Simulation summary

- diamond cubic Si (space group Fd-3m, cubic), defect pair of a Mn interstitial and a substitutional B impurity, charge 0, spin 2, about Cs symmetry, nucleus: Si with 4 Si at 2.36 to 2.41 Å and 1 Mn at 2.76 Å, 2.76 Å from the atom with the most spin: PBEsol on HSE06 geometries (remark: the isotropic part lacks core polarization) Fermi-contact hyperfine coupling a for silicon-29 -4.58 MHz, anisotropic ²⁹Si hyperfine constant b (A∥ = a + 2b) -1.72 MHz